DFT results

## SiI3N(C(CH3)(NCH3))(CH3) adsorbed on Co/Si-terminated CoSi2(110)
optB88-vdW//rev-vdW-DF2 results
remark: the same calculation in rev-vdW-DF2 missed its lab check on binding energies; a lower, chelated state may have been missed; some starts fell apart, so it may be short-lived
harmonic free energy of adsorption at 10 Pa (200 °C): 0.57 eV
harmonic free energy of adsorption at 10 Pa (300 °C): 0.92 eV
harmonic free energy of adsorption at 10 Pa (400 °C): 1.27 eV